{"compound": "MnTe2 (manganese ditelluride)", "space_group": "Pa-3", "method": "DFT-PBEsol", "magnetic moment [μB/atom]": 1.0}